Calculated properties

We ran r²SCAN on a substitutional platinum atom next to oxygen at an interstitial site in silicon-I (charge 0, Cs symmetry, local vibrational mode: the highest of 2, an asymmetric Si-O-Si stretch) and found that its mode frequency (harmonic) is 1111 1/cm, its vibrational wavenumber in the harmonic approximation using a cell with 64 sites and a single k point is 1099 1/cm and its harmonic wavenumber after ¹⁶O → ¹⁸O isotopic substitution of the defect's oxygen is 1060 1/cm.